Simulation summary

crystal  symmetry  system  theory  a-axis length [Å]  cell parameter along the b axis [Å]  length of lattice vector c [Å]  mass density [g/cm³]  mean nearest-neighbour distance [Å]  minimum distance from Ge to its nearest neighbors [Å]
ordered Si0.5Ge0.5  No. 51  under biaxial strain of +2.4% in the (100) plane  DFT (PBE)  3.929  4.070  5.740  3.644  2.440  2.478